Computed values

* reaction Co(tmeda)Cl* + AlH(CH3)2Cl* → Co(tmeda)(CH3)Cl* + AlH(CH3)Cl* on Al/Co-terminated CoAl(110), tmeda: tetramethylethylenediamine: RPBE//rev-vdW-DF2 (remark: this method puts whole depositions too far uphill) reaction energy (each species adsorbed separately) 0.35 eV
* HfO2 (space group P21/c), baddeleyite structure, axes a < b < c, β = 100°, in biaxial tension in (010), equal strains in the plane, free along its normal: r2SCAN biaxial modulus (at small strain) 269 GPa
* a-In-Ga-O (cation ratio In:Ga = 1:1), Ga atom (bonded to 4 O; 2.94 Å from the defect) at interstitial H (charge -1; as H on metal; nearest metals In at 1.8 Å, Ga at 2.7 Å, In at 2.8 Å, Ga at 2.9 Å and Ga at 3.1 Å): HSE06 on r²SCAN geometries (remark: such values missed their lab check; a learned potential made the glass; usually not the lowest form at this charge) quadrupole coupling C_Q of ⁷¹Ga 26.1 MHz
* Mn in the Σ = 5 (210) symmetric tilt boundary of fcc Rh, tilt axis [001], substitutional (Rh replaced), solute loading 1.24 atoms per nm²: r2SCAN shortest Mn-Rh distance 2.78 Å, Bader charge of the Mn solute 0.91 e, expansion normal to the boundary, relative to the clean one 0.01 Å, magnetic moment of the Mn solute 4.05 μB
* individual Sb atom on a free-standing 1H-WSe2 membrane with a single-atom W vacancy: r²SCAN+rVV10 (remark: this method missed its lab check) binding energy (at its deepest site, against the free atom, positive if bound) 3.65 eV, energy relative to the free atom (at the transition state for passing through) -1.13 eV, energy relative to bulk Sb (at its deepest site) -0.86 eV, energy relative to bulk Sb (at the transition state for passing through) 1.66 eV, energy relative to an adatom on the pristine sheet (at its deepest site) -3.40 eV, energy relative to an adatom on the pristine sheet (at the transition state for passing through) -0.88 eV
* rock-salt ScAs (space group Fm-3m), r2SCAN structure: HSE06 + Boltzmann transport with a constant relaxation time (remark: the same calculation in r2SCAN missed its lab check on Hall coefficients for a constant mean free path; the mean Hall coefficient's sign depends on the scattering that is assumed) ordinary weak-field Hall coefficient at 295 K (negative if electron-like) 6.71 ×10⁻¹⁰ m³/C
* Si0.5Ge0.5(100)-(2×1), with one Cl on each dimer atom, reaction Cl* + B2H6 → H* + B2H5Cl, 1.22 nm² cell: optB88-vdW//r²SCAN+rVV10 (remark: r2SCAN+rVV10 missed its lab check on barriers; a lower path may exist; one random arrangement of the alloy) activation barrier (from the adsorbed state) 1.70 eV, transition-state energy (relative to the separated reactants) 1.45 eV
* aqueous speciation reaction [MoO2(O2)(H2O)2] + H2O2 = [MoO(O2)2(H2O)2] + H2O, ligand, in any protonation state: peroxide: ωB97M-V/C-PCM//B3LYP-D4 with no outer waters (remark: not checked against measurements, and ωB97M-V/SMD's mean absolute error on binding constants is 8.1 log units) log10 of the equilibrium constant at 25 °C 7.8
* mono-H-terminated Si(100)-(2×1) (one H bonded to each dimer atom), etch step H(g) → H (on the site's own Si), with the surface's Ge-Si parted (the first reaction of H• near the Si-Ge dimer bond of (*Ge)2(*GeH)SiH; Ge in place of three of the site's Si neighbours), periodic surface cell, 1.18 nm² in area: rev-vdW-DF2//r²SCAN+rVV10 (remark: not checked against measurements) reaction energy (from the separated reactants to the product) -1.28 eV
* conversion of adsorbed CH2C(O)O and adsorbed oxygen into adsorbed CHC(O)O and adsorbed OH on Ir(211): RPBE//rev-vdW-DF2 activation barrier from the separately adsorbed reactants 1.88 eV
* a polycrystalline fcc Cu interconnect line with no liner, trench twice as deep as wide, 295 K, diffuse walls, grains as long as the conductor is wide: r²SCAN + a Boltzmann-Landauer line model (remark: not checked against measurements; some of the line model's inputs missed their lab checks; the grain boundaries' resistance may not be converged; the grain boundaries' resistance may depend on the cell) resistivity added by grain-boundary scattering (10 nm wide trench) 1.89 μΩ cm, resistivity added by grain-boundary scattering (20 nm wide trench) 0.943 μΩ cm
* an interstitial O2 molecule in amorphous In-Ga-Zn oxide (In:Ga:Zn = 3:1:1), charge -1, as a superoxide ion, with O bonded to In at 2.39 Å, and O bonded to In at 2.24 Å, Ga at 2.30 Å: r2SCAN (remark: a learned potential made the glass) O-O bond length 1.321 Å, highest harmonic wavenumber of the defect's atoms, with the host held 1177 cm-1, mean Bader charge of that O -0.40 e